Within r2SCAN+rVV10, Cs2GaAcI6 (cesium gallium actinium iodide) in C2/m is found to have a Ga–I nearest-neighbor distance of 3.18 Å, an Ac–I nearest-neighbor distance of 3.24 Å and a Cs–I nearest-neighbor distance of 3.80 Å.